DFT results

| Formula | System | Functional | Remark | Result |
|---|---|---|---|---|
| Mo(110) surface with a 1/2 ML (2×1) oxygen overlayer in threefold sites | C atom (bonded to 3 H and C) of intact adsorbed butanal, θ = 0.89 nm⁻² | RPBE ΔSCF on r2SCAN+rVV10 geometries | not checked against measurements; the hole is probably overscreened in this small cell | core-level C 1s binding-energy shift (relative to C bonded to 3 H and C in gaseous butanal, after adding the adsorbate-free surface's work function) -0.99 eV |
| α-cristobalite SiO2 (101) with a trimethylsiloxy grafting density of 2.4 nm⁻² and a surface OH density of 2.4 nm⁻² | C atom (bonded to 2 H, C and Al; C-C 1.53 Å, C-Al 1.98 Å) of intact adsorbed AlEt3, θ = 0.61 nm⁻² | HSE06 ΔSCF on r2SCAN+rVV10 geometries | not checked against measurements; one of several forms of this termination | XPS chemical shift of C 1s with respect to C bound to 2 H, C and Al in gaseous triethylaluminium -1.49 eV |
| 2×1-reconstructed Si(100) slab with both atoms of every dimer singly F-terminated | C atom (in C5H5N; bonded to H, C and N) of reacted pyridine (inserted into a surface Si-Si bond), θ = 0.85 nm⁻² | r2SCAN ΔSCF on r2SCAN+rVV10 geometries | not checked against measurements; other products may be lower | core-level C 1s binding-energy shift (relative to C bonded to H, N and C in gaseous pyridine) -0.40 eV; initial-state part of the C 1s shift (relative to C bonded to H, N and C in gaseous pyridine) 1.57 eV; final-state (screening) part of the C 1s shift (relative to C bonded to H, N and C in gaseous pyridine) -1.97 eV |
| bare monoclinic HfO2(-111) | C atom (bonded to 3 H and Si; one of 6 alike) of intact adsorbed SiMe3(NHSiMe3), coverage 0.76 per nm² | HSE06 ΔSCF on r2SCAN+rVV10 geometries | not checked against measurements; at best metastable, as a reacted form is lower | core-level C 1s binding-energy shift (relative to C bonded to 3 H and Si in gaseous SiMe3(NHSiMe3)) 0.27 eV |
| amorphous Al2O3 surface at a coverage of 7.2 OH per nm² | C atom (in C12H33HfN4; bonded to 2 H, N and C; C-N 1.48 Å, C-C 1.52 Å) of reacted Hf(NEtMe)4 (turned into C12H33HfN4 (with H from the slab, on O)), θ = 0.45 nm⁻² | r2SCAN ΔSCF on r2SCAN+rVV10 geometries | not checked against measurements; one small patch, and a learned potential made the glass; the surface is metastable, as it has a lower form; other products may be lower | carbon 1s core-electron binding energy shift (ΔCEBE) from C bonded to 2 H, N and C in gaseous tetrakis(ethylmethylamino)hafnium 0.45 eV; initial-state part of the C 1s shift (relative to C bonded to 2 H, N and C in gaseous Hf(NEtMe)4) 1.12 eV; final-state (screening) part of the C 1s shift (relative to C bonded to 2 H, N and C in gaseous Hf(NEtMe)4) -0.67 eV |
| adsorbate-free Ru (0001) facet | C atom (in C2H6N; bonded to 3 H and N; C-N 1.45 Å) of the adsorbed product of the step Ta(NMe2)5 → Ta(NMe2)4* + NMe2*, θ = 0.99 nm⁻² | PBEsol ΔSCF on r2SCAN+rVV10 geometries | not checked against measurements; the product may have lower forms | shift in carbon 1s binding energy from that of carbon bonded to 3 H and N in gaseous pentakis(dimethylamino)tantalum, after addition of the adsorbate-free surface's work function 0.20 eV |
| Ir(111)-(2×2) with 0.25 ML of O in fcc sites | C atom (in C4H10AlO; bonded to 3 H and C; C-C 1.51 Å) of reacted AlMe2(OiPr) (split into C4H10AlO (on Ir and O) and CH3 (on O)), θ = 0.98 nm⁻² | r2SCAN ΔSCF on r2SCAN+rVV10 geometries | not checked against measurements; other products may be lower | core-level C 1s binding-energy shift (relative to C bonded to 3 H and C in gaseous AlMe2(OiPr), after adding the adsorbate-free surface's work function) -0.66 eV; initial-state part of the C 1s shift (relative to C bonded to 3 H and C in gaseous AlMe2(OiPr), after adding the adsorbate-free surface's work function) 1.71 eV; final-state (screening) part of the C 1s shift (relative to C bonded to 3 H and C in gaseous AlMe2(OiPr), after adding the adsorbate-free surface's work function) -2.37 eV |